CuHf₆Sb₂ (space group P-62m, hexagonal) by r2SCAN => states at Fermi level with spin-orbit coupling 0.65 per eV per atom
tetragonal HfSrO₃ by r2SCAN => distance to the next valence band 0.00 eV